First-principles data

Within HSE06 on r2SCAN geometries, an O vacancy with one H 2.0 Å away (charge 0; as H on metal; the missing O was bonded to 1 In, 1 Ga and 1 Zn; the metals nearest to the vacant site are Ga at 1.7 Å, In at 2.3 Å, Zn at 2.6 Å, Zn at 2.9 Å and Ga at 3.4 Å) in amorphous In-Ga-Zn oxide (In:Ga:Zn = 2:1:1) (remark: not checked against measurements; a learned potential made the glass; this form is never the stable one in HSE06) is found to have a square root of the second central moment of the full EPR spectrum due to In, Ga and H hyperfine interactions of 104.9 mT, an overall ESR hyperfine broadening from In, Ga and H nuclei (standard deviation σ, single dominant nucleus excluded) of 16.2 mT and a spin PR (fraction of the ~170-atom supercell) of 0.027. Within HSE06 on r2SCAN geometries, an O vacancy holding one H (charge 0; as H on metal; the missing O was bonded to 1 In, 1 Ga and 2 Zn; nearest metals Ga at 1.9 Å, Zn at 2.0 Å, Zn at 2.3 Å, In at 2.8 Å and Ga at 3.6 Å) in amorphous mixed oxide of indium, gallium and zinc in the atomic proportions 1:3:6 (remark: not checked against measurements; a learned potential made the glass; it may ionize in a larger cell; this form is never the stable one in HSE06) is found to have a square root of the second central moment of the full EPR spectrum due to In, Ga and H hyperfine interactions of 642.7 mT, an overall ESR hyperfine broadening from In, Ga and H nuclei (standard deviation σ, single dominant nucleus excluded) of 6.6 mT and a spin PR (fraction of the ~150-atom supercell) of 0.029. Within LAK on r2SCAN geometries, an O vacancy holding one H (charge 0; as H on metal; the missing O was bonded to 3 Ga; nearest metals Ga at 1.5 Å, Ga at 1.7 Å, Ga at 2.7 Å, Ga at 2.8 Å and Ga at 3.4 Å) in amorphous-phase Ga2O3 (remark: not checked against measurements; a learned potential made the glass; this form is never the stable one in HSE06) is found to have a square root of the second central moment of the full EPR spectrum due to In, Ga and H hyperfine interactions of 102.3 mT, an overall ESR hyperfine broadening from In, Ga and H nuclei (standard deviation σ, single dominant nucleus excluded) of 9.4 mT and a spin PR (fraction of the ~180-atom supercell) of 0.033. An O vacancy holding one H (charge 0; as H on metal; the missing O was bonded to 1 In and 2 Ga; nearest metals Ga at 1.7 Å, Ga at 1.9 Å, In at 2.4 Å, Ga at 3.4 Å and Zn at 3.5 Å) in amorphous mixed oxide of indium, gallium and zinc in the atomic proportions 1:4:1 was studied in HSE06 on r2SCAN geometries (remark: not checked against measurements; a learned potential made the glass; it may ionize in a larger cell; this form is never the stable one in HSE06), where its square root of the second central moment of the full EPR spectrum due to In, Ga and H hyperfine interactions equals 130.4 mT, its overall ESR hyperfine broadening from In, Ga and H nuclei (standard deviation σ, single dominant nucleus excluded) equals 42.1 mT and its spin PR (fraction of the ~170-atom supercell) equals 0.023. Within LAK on r2SCAN geometries, an O vacancy holding one H (charge 0; as H on metal; the missing O was bonded to 2 In and 2 Zn; nearest metals Zn at 1.9 Å, In at 2.3 Å, In at 2.3 Å, Zn at 2.5 Å and Zn at 3.1 Å) in amorphous mixed oxide of indium, gallium and zinc in the atomic proportions 3:1:1 (remark: not checked against measurements; a learned potential made the glass; it may ionize in a larger cell; this form is never the stable one in HSE06) is found to have a square root of the second central moment of the full EPR spectrum due to In, Ga and H hyperfine interactions of 495.1 mT, an overall ESR hyperfine broadening from In, Ga and H nuclei (standard deviation σ, single dominant nucleus excluded) of 20.0 mT and a spin PR (fraction of the ~170-atom supercell) of 0.039. Within LAK on r2SCAN geometries, an O vacancy (charge +1; the missing O was bonded to 3 Ga; nearest metals Ga at 1.9 Å, Ga at 2.1 Å, Ga at 2.9 Å, Ga at 3.0 Å and Zn at 3.5 Å) in gallium zinc oxide (amorphous, 5 Ga per 1 Zn) (remark: not checked against measurements; a learned potential made the glass; this form is never the stable one in HSE06) is found to have a square root of the second central moment of the full EPR spectrum due to In, Ga and H hyperfine interactions of 107.8 mT, an overall ESR hyperfine broadening from In, Ga and H nuclei (standard deviation σ, single dominant nucleus excluded) of 10.5 mT and a spin PR (fraction of the ~170-atom supercell) of 0.030. Within DFT (r2SCAN), an O vacancy holding one H (charge 0; as H on metal; the missing O was bonded to 1 Ga and 2 Zn; nearest metals Zn at 1.6 Å, Ga at 1.9 Å, Zn at 1.9 Å, Zn at 3.1 Å and Zn at 3.5 Å) in gallium zinc oxide (amorphous, 1 Ga per 5 Zn) (remark: not checked against measurements; a learned potential made the glass; it may ionize in a larger cell; this form is never the stable one in HSE06) is found to have a square root of the second central moment of the full EPR spectrum due to In, Ga and H hyperfine interactions of 82.4 mT, an overall ESR hyperfine broadening from In, Ga and H nuclei (standard deviation σ, single dominant nucleus excluded) of 4.3 mT and a spin PR (fraction of the ~150-atom supercell) of 0.041. An O vacancy holding one H (charge 0; as H on metal; the missing O was bonded to 3 Ga; nearest metals Ga at 1.7 Å, Ga at 2.0 Å, Ga at 2.0 Å, Zn at 3.5 Å and Ga at 3.5 Å) in amorphous Ga-Zn oxide (Ga:Zn = 2:1) was studied in HSE06 on r2SCAN geometries (remark: not checked against measurements; a learned potential made the glass; this form is never the stable one in HSE06), where its square root of the second central moment of the full EPR spectrum due to In, Ga and H hyperfine interactions equals 93.6 mT, its overall ESR hyperfine broadening from In, Ga and H nuclei (standard deviation σ, single dominant nucleus excluded) equals 32.1 mT and its spin PR (fraction of the ~170-atom supercell) equals 0.041. An O vacancy holding one H (charge 0; as H on metal; the missing O was bonded to 1 In and 2 Ga; nearest metals Ga at 1.7 Å, In at 1.9 Å, Ga at 2.3 Å, Ga at 3.3 Å and In at 3.4 Å) in indium gallium oxide (amorphous, 1 In per 5 Ga) was studied in LAK on r2SCAN geometries (remark: not checked against measurements; a learned potential made the glass; this form is never the stable one in HSE06), where its square root of the second central moment of the full EPR spectrum due to In, Ga and H hyperfine interactions equals 131.6 mT, its overall ESR hyperfine broadening from In, Ga and H nuclei (standard deviation σ, single dominant nucleus excluded) equals 41.5 mT and its spin PR (fraction of the ~180-atom supercell) equals 0.029. Within LAK on r2SCAN geometries, an O vacancy holding one H (charge 0; with one electron trapped on metals) in amorphous mixed oxide of indium, gallium and zinc in the atomic proportions 1:1:4 (remark: not checked against measurements; a learned potential made the glass; such forms are almost never the stable ones; most sites may ionize in a larger cell; some sites have a separate and much higher structure than the next lower charge's) is found to have a standard deviation σ of the entire electron paramagnetic resonance spectrum due to indium, gallium and hydrogen hyperfine splittings, mean of 11 sites of 239.9 mT, a minimum standard deviation of the full EPR spectrum due to In, Ga and H hyperfine coupling among 11 sites of 5.4 mT, a second-moment width √M2 of the whole EPR spectrum from In, Ga and H hyperfine couplings (highest of 11 sites) of 780.2 mT and a 1σ scatter over 11 sites in the square root of the second central moment of the full ESR spectrum from In, Ga and H hyperfine splittings of 284.1 mT. Within LAK on r2SCAN geometries, an O vacancy holding one H (charge 0; with one electron trapped on metals) in indium zinc oxide (amorphous, 1 In per 2 Zn) (remark: not checked against measurements; a learned potential made the glass; such forms are almost never the stable ones; most sites may ionize in a larger cell) is found to have a standard deviation σ of the entire electron paramagnetic resonance spectrum due to indium, gallium and hydrogen hyperfine splittings, mean of 9 sites of 189.9 mT, a minimum standard deviation of the full EPR spectrum due to In, Ga and H hyperfine coupling among 9 sites of 4.9 mT, a second-moment width √M2 of the whole EPR spectrum from In, Ga and H hyperfine couplings (highest of 9 sites) of 602.8 mT and a 1σ scatter over 9 sites in the square root of the second central moment of the full ESR spectrum from In, Ga and H hyperfine splittings of 189.3 mT. An O vacancy holding one H (charge 0; as H on metal; the missing O was bonded to 1 In, 1 Ga and 1 Zn; nearest metals In at 2.1 Å, Zn at 2.1 Å, Ga at 3.0 Å, Ga at 3.5 Å and Zn at 3.7 Å) in reduced-density amorphous InGaZnO4 (ρ = 4.75 g cm⁻³) was studied in DFT (r2SCAN) (remark: not checked against measurements; a learned potential made the glass; this form is never the stable one in HSE06), where its square root of the second central moment of the full EPR spectrum due to In, Ga and H hyperfine interactions equals 728.4 mT, its overall ESR hyperfine broadening from In, Ga and H nuclei (standard deviation σ, single dominant nucleus excluded) equals 7.8 mT and its spin PR (fraction of the ~170-atom supercell) equals 0.017. An O vacancy with one H 2.7 Å away (charge 0; as H on metal; the missing O was bonded to 2 In and 1 Zn; the metals nearest to the vacant site are In at 1.7 Å, Zn at 2.1 Å, In at 2.2 Å, In at 3.1 Å and Zn at 3.7 Å) in indium zinc oxide (amorphous, 1 In per 1 Zn) was studied in HSE06 on r2SCAN geometries (remark: not checked against measurements; a learned potential made the glass; this form is never the stable one in HSE06), where its square root of the second central moment of the full EPR spectrum due to In, Ga and H hyperfine interactions equals 239.3 mT, its overall ESR hyperfine broadening from In, Ga and H nuclei (standard deviation σ, single dominant nucleus excluded) equals 7.4 mT and its spin PR (fraction of the ~160-atom supercell) equals 0.036.